- β-Si3N4 (space group P6_3/m), hafnium dopant on a silicon site next to a vacancy on the nitrogen sublattice, N site with Si coordination number 3 and average bond distance 1.73 Å, supercell moment 1 μB for charge +2, 0 μB for charge +1: hybrid DFT (HSE06) (remark: one charge is never the lowest (negative U); from an extrapolated curve; such values missed their lab check) reorganisation energy λ for q = +2, starting at the q = +1 equilibrium geometry 1.17 eV
- adsorbate-free AlN(11-20), reaction C3H8(g) → CH(CH3)2* + H* (dissociative adsorption; CH(CH3)2 goes to the Al atom and H to the N atom) at two bonded surface atoms (bare Al and bare N), in-plane supercell area of 1.07 nm²: r2SCAN+rVV10 (remark: its k-points omit Γ, so the gap may be too wide) highest occupied level of the slab relative to the vacuum level before the reaction -6.06 eV, position of the initial slab's lowest empty electronic state relative to E_vac -2.03 eV
- amorphous InGaZnO_x (In/Ga/Zn molar ratio 3/1/1), O atom (bonded to 2 In and 2 Ga; 3.68 Å from the defect) at interstitial H (charge +1; as a hydroxyl; nearest metals Ga at 2.4 Å, In at 2.6 Å, In at 2.7 Å, Zn at 2.8 Å and In at 3.0 Å): DFT (r2SCAN) (remark: not checked against measurements; a learned potential made the glass; without the cell's charged background, about 0.2 eV higher per unit of positive charge; with the core hole its sign may differ) O 1s binding energy shift in the initial-state approximation, relative to the O mean in the pristine film -0.35 eV, initial-state ΔBE(O 1s) vs. the same atom without the defect 0.02 eV
- the aqueous cleavage of the Ti-O bond of Ti(OH)3-OTi(OH)3 (a cluster model of TiO2) by water, 1 further explicit water, in pure water, hydrolysis: LC-ωPBE-D3(BJ)/SMD//B3LYP-D4 (remark: this method missed its lab check; includes the metal's uptake of water; the metal may hold too few waters; forms with a further bridge, which can be much lower, were left out) reactant-complex free energy at 25 °C, referenced to the free reactants 12.7 kJ mol⁻¹, Gibbs energy of activation Δ‡G from separated reactants (titanium–oxygen bond cleavage, T = 25 °C) 48.4 kJ mol⁻¹, free energy of the product complex with respect to the isolated reactants at 25 °C 36.5 kJ mol⁻¹
- Ir(cyclo[CH2CHCHCHCHCH])(MeCp) adsorbed on Ir(100): RPBE//rev-vdW-DF2 (remark: the same calculation in rev-vdW-DF2 missed its lab check; a bond is so stretched that an adsorbate may be little more than its pieces; an adsorbate's ring lies on the surface, and has nearly left its metal) formation energy referenced to solid Ir and gas-phase CH4 and H2 13.10 eV
- a-InZnO (In:Zn = 5:1), O atom (bonded to 3 In at 2.04 to 2.20 Å), no defects, quench #5: r2SCAN with semicore states (remark: such values missed their lab check; a learned potential made the glass) oxygen-17 quadrupolar coupling C_Q 2.94 MHz
- wurtzite ZnO (space group P63mc), Al on Zn's site next to Cu on Zn's site, charge +1, spin 1/2, about Cs symmetry, nucleus: Al with 4 O at 1.77 to 1.79 Å, part of the defect, 3.28 Å from the atom with the most spin: hybrid DFT (HSE06) (remark: the isotropic part lacks core polarization) ²⁷Al isotropic hyperfine coupling constant -0.25 MHz, ²⁷Al anisotropic hyperfine constant b (A∥ = a + 2b) 0.56 MHz
- 4H-SiC, arsenic dopant on a silicon site next to a vacancy on the silicon sublattice, both on k sites of Si, spin moment 2 μB in charge state -1 and 1 μB in charge state -2: DFT (r2SCAN) (remark: the spin is unsure; such energies were too low in their lab check) vertical PL energy, conduction band electron captured by the defect at q = -1 0.38 eV, vertical excitation energy from the defect level to the CBM, initial charge state -2 0.95 eV, Eem^vert (h⁺ capture, initial q = -2) 1.66 eV, vertical optical transition energy for hole ionization at q = -1 2.23 eV
- θ-Al2O3 (space group C2/m), N on O's site next to N on O's site, charge +1, spin 1/2, on the O site with 3 Al at a mean 1.79 Å and the O site with 3 Al at a mean 1.79 Å, about C2h symmetry, nucleus: O with 3 Al at 1.76 to 1.88 Å, 2.96 Å from the atom with the most spin, mean of 4 alike: DD-PBE0 on HSE06 geometries (remark: this charge is never the stable one) a_iso(¹⁷O) -0.64 MHz, ¹⁷O anisotropic HFCC A_aniso (A∥ = A_iso + 2A_aniso) -1.14 MHz, ¹⁷O quadrupole coupling constant 2.77 MHz, Voronoi atomic spin population ρ 0.005 electrons
- amorphous InGaZnO_x (In/Ga/Zn molar ratio 10/1/1), O atom (bonded to 3 In; 3.00 Å from the defect) at interstitial H (charge -1; as a hydroxyl; nearest metals In at 2.7 Å, In at 2.8 Å, Zn at 2.9 Å, In at 3.2 Å and In at 3.3 Å): HSE06 on r2SCAN geometries (remark: such values missed their lab check; a learned potential made the glass; it may ionize in a larger cell; metals trap two of the electrons, and in HSE06 such forms are almost never as stable as charge +1) oxygen-17 quadrupolar coupling C_Q 4.28 MHz
- amorphous InGaZnO_x (In/Ga/Zn molar ratio 2/1/3), In atom (bonded to 5 O; 3.05 Å from the defect) at an O vacancy (charge +2; the missing O was bonded to 2 In and 1 Zn; nearest metals Zn at 2.3 Å, In at 2.3 Å, In at 2.8 Å, In at 3.1 Å and In at 3.2 Å): LAK on r2SCAN geometries (remark: such values missed their lab check, which had only other elements; a learned potential made the glass) ¹¹⁵In NQCC (C_Q) 274 MHz
- GaAs (gallium arsenide) (space group F-43m), titanium replacing gallium at the arsenic core of the Lomer edge dislocation, Burgers vector 1/2⟨110⟩, line along ⟨110⟩, glide plane (001), core structure: 5/7 ring, one defect per 16.0 Å of line: HSE06 on r2SCAN geometries (remark: not checked against measurements; the crystal between the cell's cores is strongly sheared) most stable charge state at the dislocation core with the Fermi level 47% of the way up the gap -1 e, stable q (bulk site, EF 47% of the way from VBM to CBM) 0.00 e, +1/0 charge-state transition energy in the bulk crystal, away from the dislocation, referenced to the bulk valence band edge 0.29 eV, 0/-1 charge-state transition energy in the bulk crystal, away from the dislocation, referenced to the bulk valence band edge 1.17 eV
- B1 N1 (space group F-43m), palladium dopant on a boron site: DD-RSH-CAM most positive thermodynamically stable charge state 2 e, lower limit of the stable charge states -3 e
- m-HfO2, barium dopant on a hafnium site next to a carbon dopant on an oxygen site, net charge +1, electron spin 1/2, host O site with 3 bonds to Hf averaging 2.08 Å, symmetry close to C1: r2SCAN on HSE06 geometries (remark: this charge is never the stable one) net unpaired spin on all barium atoms combined 0.01 electrons, net unpaired spin on all carbon atoms combined 0.62 electrons, net unpaired spin on all hafnium atoms combined 0.09 electrons, net unpaired spin on all oxygen atoms combined 0.28 electrons
- amorphous InGaZnO_x (In/Ga/Zn molar ratio 3/1/2), O atom (bonded to 1 In, 1 Ga and 1 Zn; 3.33 Å from the defect) at interstitial H (charge -1; as H on metal; nearest metals Ga at 1.7 Å, In at 1.9 Å, In at 2.3 Å, Zn at 3.2 Å and Ga at 3.5 Å): HSE06 on r2SCAN geometries (remark: such values missed their lab check; a learned potential made the glass; usually not the lowest form at this charge) oxygen-17 quadrupolar coupling C_Q 3.79 MHz
- NaCl (sodium chloride) (space group Fm-3m), stretched along [100], otherwise unconstrained: RPBE tensile stress (true) at 9.4% extension 1.50 GPa, tensile stress (true) at 10% extension 1.53 GPa
- NbAl3 intermetallic (space group I4/mmm), bound N–vacancy pair, with the vacancy on the Al site,, lowest in energy of the symmetry-distinct Al sites, N coordination: 3 Al + 2 Nb, incl. vacancy formation relative to elemental Al, NH3 reacting to give trapped N and free H2: RPBE on rescaled r2SCAN geometries (remark: not checked against measurements) solution energy without ZPE correction 2.74 eV, ZPE-corrected solution energy (ZPE from r2SCAN) 2.33 eV
- a-InGaO (In:Ga = 2:1), O atom (neighbours Ga at 1.87 Å (which has 5 O), In at 2.19 Å (5 O), In at 2.19 Å (6 O)), melt-quench model no. 3, without defects, 1 eV smearing, energy calibration from the experimental ZnO peak position: r2SCAN with a full core hole (remark: such values missed their lab check; a learned potential made the glass) O K-edge absorption onset at a cross section of 0.25 Mb 531.59 eV, intensity-weighted mean energy of the O K-edge absorption (528–548 eV) 538.22 eV, O K-edge XAS peak position (1st of 3 peaks) 533.3 eV, position of the 2nd of 3 oxygen K-edge absorption peaks 536.1 eV, oxygen K-edge NEXAFS peak position (3rd peak out of 3) 537.4 eV
- α-cristobalite SiO2(101) surface with 4.9 single silanol groups per nm², C atom (in a molecule with no bond to the surface; bonded to N and 3 C; one of 2 alike) of intact adsorbed Mo(NtBu)2(NMe2)2, adsorption density 0.61 nm⁻²: PBEsol ΔSCF on r2SCAN+rVV10 geometries (remark: its lab check passed, but had no case like this) C 1s binding energy (referenced to the vacuum level of the adsorbate-free surface, calibrated to one measured line) 291.62 eV
- Si(100)-(2×1), with one NH2 and one H on each dimer, and every NH2 on the same side of the row, etch step (*Si)2(*SiH)Si(NH2) + HBr(g) → (*Si)2(*SiH)SiBr + NH3(g) (HBr replacing NH2), 1.18 nm² cell: HSE06-D3(BJ)//r2SCAN+rVV10 (remark: not checked against measurements; a proton is already shared or passed in the adsorbed state) ΔE_ads prior to reaction (< 0 when bound) -1.13 eV
- a-InGaO (In:Ga = 1:1), O atom (bonded to 1 In and 2 Ga; 3.45 Å from the defect) at an O vacancy holding two H (charge 0; as two H on metals; the missing O was bonded to 2 In and 2 Ga; nearest metals Ga at 2.2 Å, Ga at 2.2 Å, In at 2.3 Å, In at 2.8 Å and In at 3.4 Å): DFT (r2SCAN) (remark: such values missed their lab check; a learned potential made the glass) oxygen-17 quadrupolar coupling C_Q 5.40 MHz, electric-field-gradient (EFG) asymmetry η 0.20
- amorphous In-Zn oxide (In:Zn = 1:3), O atom (bonded to 4 Zn; 3.05 Å from the defect) at interstitial H (charge +1; as a hydroxyl; nearest metals Zn at 2.3 Å, Zn at 2.5 Å, In at 2.6 Å, In at 2.9 Å and Zn at 2.9 Å): DFT (r2SCAN) (remark: such values missed their lab check; a learned potential made the glass; includes a lasting rearrangement of the glass) oxygen-17 quadrupolar coupling C_Q 1.64 MHz, electric-field-gradient (EFG) asymmetry η 0.65
- amorphous InGaZnO4 surface model (OH coverage = 6.9 nm⁻²), band of the rock of CH3 bonded to C (mixed with the C-C stretch of CH3 bonded to C; the 3rd highest in wavenumber of 3 such; 2 modes per cell) at the reacting site before the step O-H* + O-SiH2(NHtBu)* → (O)2SiH2* + tBuNH2 (earlier: SiH2(NHtBu)2 binds at O-H and loses NHtBu as tBuNH2), in-plane cell area of 1.2 nm²: r2SCAN+rVV10 (remark: such values missed their lab check in r2SCAN+rVV10; one small patch, and a learned potential made the glass) ν̃_harm of the band's lowest-wavenumber component 938 1/cm, highest harmonic frequency in the band 966 1/cm
- gaseous MgCl(OiPr), name: chloro(isopropoxo)magnesium: binary-encounter-Bethe (BEB) theory on G0W0 levels//ωB97X-D3(BJ) (remark: not checked against measurements) total electron-impact ionization cross section at 70 eV 16.7 Å², total electron-impact ionization cross section at 100 eV 16.1 Å², total electron-impact ionization cross section at 200 eV 12.7 Å², total electron-impact ionization cross section at 500 eV 7.35 Å², total electron-impact ionization cross section at 1000 eV 4.43 Å²